First-principles data

Compound & Case & Method & Remark & Quadrupole coupling C_Q of ⁶⁷Zn [MHz] \\
\hline
amorphous GaZnO_x (Ga/Zn = 1/5) & Zn atom (bonded to 4 O; 3.52 Å from the defect) at an O vacancy (charge 0; the missing O was bonded to 4 Zn; nearest metals Zn at 1.5 Å, Zn at 1.7 Å, Zn at 2.0 Å, Zn at 2.1 Å and Zn at 2.8 Å) & HSE06 on r2SCAN geometries & such values missed their lab check; a learned potential made the glass & -18.3 \\